With r²SCAN with HSE06 band edges, we obtain for a V$_\text{O}$ center in La$_{2}$Si$_{2}$O$_{7}$ (P1) (Wyckoff position 1a (0.64, 0.04, 0.01)) (remark: further charges may be stable) a zero-phonon line for hole capture in charge state 0 of 3.24 eV, a Franck–Condon relaxation energy on hole trapping by the 0 charge state of 1.37 eV, an average phonon energy for hole capture in charge state 0 of 69 meV, a Huang–Rhys factor (lower bound) for hole capture in the 0 charge state of 20.0, a classical barrier for nonradiative hole capture in charge state 0 of 0.64 eV and an emission peak energy for radiative hole capture in charge state 0 of 1.87 eV.
Calculations on a V$_\text{Zn}$ center in K$_{3}$Zn$_{2}$F$_{7}$ (I4/mmm) (optimal growth conditions for forming the defect) with r²SCAN with HSE06 band edges (remark: further charges may be stable) yield an E$_{form}$ at the VBM (q = -1) of 2.98 eV and an E$_{form}$ at the VBM (q = -2) of 5.26 eV.
With HSE06 hybrid DFT, we obtain for a random alloy of V0.5Ti0.5O2 (Pmma) (remark: The cell didn't keep the structure that is given, since the atoms of one kind of site moved 0.16 Å together, so its values are those of a distorted form) a theoretical bandgap of 2.0 eV.
Calculations on a dilute Ti solute in η2-CuAl (C2/m) with r2SCAN meta-GGA (remark: it replaces Al; with a chemical potential of -0.26 eV for the replaced atom) yield an impurity solution energy relative to its pure element of 0.39 eV.
With r²SCAN+rVV10 with HSE06 band edges, we obtain for a V$_\text{Te}$ center in CuMgInTe$_{3}$ (Cm) (Wyck. 2a, frac. coords. 0.5 0 0.2, most defect-favoring growth limit) (remark: further charges may be stable) an E$_{form}$ at the VBM (q = +2) of 1.89 eV, an E$_{form}$ at the VBM (q = +1) of 2.53 eV, an E$_{form}$ at the VBM (q = 0) of 2.05 eV, an E$_{form}$ at the VBM (q = -1) of 3.54 eV and an E$_{form}$ at the VBM (q = -2) of 5.31 eV.
With r2SCAN meta-GGA, we obtain for the (100) surface of Rh2CuGe (Fm-3m) (ending in half a plane of Rh over CuGe) an outward relaxation of surface Rh atoms relative to the slab center of -0.28 Å.
Calculations on the (0001) surface of Bi3Te4 (R-3m) (ending in Te over Bi) with r²SCAN+rVV10 yield a cleavage energy of 21.2 meV/Å² and a mean in-plane tensile surface stress of 0.4 N/m.
Calculations on a N$_\text{S}$ center in WMoSe$_{2}$S$_{2}$ (P$\bar{6}$m2) with r²SCAN+rVV10 with HSE06 band edges yield an acceptor ionization energy (0/-) of 0.09 eV and a (0/-) acceptor level below the conduction band of 1.17 eV.
Calculations on Mg on Ga's site next to a vacancy of Ga in zinc-blende GaP (F-43m) with r2SCAN meta-GGA (remark: Mg_Ga–v_Ga(-1) can rearrange into a lower defect; Mg_Ga–v_Ga can rearrange into a lower defect) yield a (-/2-) double acceptor level above the valence band of 0.56 eV.
Calculations on a self-localized hole in monoclinic ZrO$_{2}$ with r2SCAN meta-GGA yield an E$_{ST}$ of 0.38 eV, a trap level above the valence band edge of 1.26 eV, an energy cost of the lattice distortion of 0.88 eV and a hopping energy barrier E$_{hop}$ of 0.06 eV.
With HSE06 hybrid DFT, we obtain for the (011) face of weberite-type Ag$_{2}$MgInF$_{7}$ (terminated by a half layer of F, with F beneath, from the bulk band edges) an ionization potential (IP) of 8.8 eV.
With DD-RSH-CAM, we obtain for a N$_\text{O}$ center in rhombohedral LaOF (R$\bar{3}$m) a (3+/2+) triple donor level above the valence band of 2.46 eV, a (3+/2+) triple donor level below the conduction band of 5.07 eV, an acceptor ionization energy (0/-) of 3.49 eV and a (0/-) acceptor level below the conduction band of 4.04 eV.